DFT results

HISS gives NiCoRu [C2/m, #12] a calculated band gap of 0.00 eV.
DFT-PBEsol gives bismuth on the germanium site (site 4 of 5) in SnGe5SeTe5 [P1, #1] (1/10 substitution) (remark: doubtful) a substitution energy of 0.39 eV.
In the lab, Ba2SiO4 (Pnma) shows a formation enthalpy of -2287.8 kJ/mol (298 K). DFT (LDA) gives orthorhombic Ba2SiO4 (remark: doubtful: it includes the strain energy of another functional's geometry) an energy of formation of -3.28 eV per atom.
DFT-r2SCAN predicts that a PbLaO2Cl(010) slab [P2_1/m, #11] (thickness t = 8.2 Å) has an ionization potential of 5.17 eV.